Compound	Theory	Remark	Electron barrier [eV]	Hole barrier [eV]
PdGa$_5$/GaSb (001) interface	r²SCAN with HSE06 band edges	this method failed its lab check	0.47	0.07